DFT results

Pca2₁ ZrO2 with 6.25% Tb on cation sites, compensated by vacancies on 1.56% of O sites, mechanically free, single SQS configuration Zr30Tb2O63, uniform polarization flip, spacer layers turn polar and polar layers turn into spacers by r2SCAN+rVV10 (remark: not checked against measurements) => switching barrier 20.5 meV per formula unit, energy of the reversed state relative to the start, with the dopants left in place 6.0 meV per formula unit, spontaneous polarization (half the charge switched along c) 47.9 μC/cm²